1. Cr3C (001) grown on LaSn3 (100): r2SCAN+rVV10 interface separation energy 3.37 J m-2, shortest film–substrate distance 2.60 Å, Φ(Cr3C) − Φ(LaSn3) -0.0413 eV
2. ScB2 (10-11) grown on hexagonal MoTe2 (0001): r2SCAN+rVV10 (remark: this method failed a lab check: work of separation) interface separation energy 0.713 J m-2
3. Fm-3m ZrC(100) on Fm-3m Cs2ZrCl6(100): r2SCAN+rVV10 (remark: this method failed a lab check: work of separation) interface separation energy 0.239 J m-2
4. Ba3As14 (010) grown on AgInS2 (110): r2SCAN+rVV10 interface separation energy 0.578 J m-2, shortest film–substrate distance 2.66 Å, interfacial dipole -0.475 eV
5. SnF4 (001) grown on Ba3Nb2O8 (01-12): r2SCAN+rVV10 interface separation energy 0.977 J m-2, shortest film–substrate distance 1.95 Å, interfacial dipole 2.08 eV
6. Hf (10-11) grown on VH2 (110), coincidence cell 3: r2SCAN+rVV10 interface separation energy 3.46 J m-2, shortest film–substrate distance 2.00 Å, Φ(Hf) − Φ(VH2) 0.0540 eV
7. RbHoS2 (0001) grown on hexagonal CdS (0001)A, coincidence cell 2: r2SCAN+rVV10 interface separation energy 0.222 J m-2, shortest film–substrate distance 3.41 Å, interfacial dipole -2.26 eV
8. InGaSb2 (001) [zincblende (100)] grown on Te (10-10): r2SCAN+rVV10 interface separation energy 0.442 J m-2, shortest film–substrate distance 2.86 Å, interfacial dipole -0.184 eV
9. TiN (100) grown on InGaO3 (11-20): r2SCAN+rVV10 (remark: this method failed a lab check: work of separation) interface separation energy 1.89 J m-2
10. R-3m Y2C(0001) on Fm-3m ZrO2(111): r2SCAN+rVV10 (remark: this method failed a lab check: work of separation) interface separation energy 1.86 J m-2
11. tetragonal YSi2 (001) grown on BaMg2P2 (10-11): r2SCAN+rVV10 (remark: this method failed a lab check: work of separation) interface separation energy 0.984 J m-2
12. P-3m1 Mg3Sb2(0001) on P-3m1 SnSe2(0001): r2SCAN+rVV10 interface separation energy 0.718 J m-2, shortest film–substrate distance 2.66 Å, interfacial dipole -1.98 eV